| formula | space group | method | lowest zone-centre optic mode frequency (negative when imaginary) [1/cm] |
|---|---|---|---|
| Rh3Hf2Sc | P4/mmm | HSE06 | 60.29 |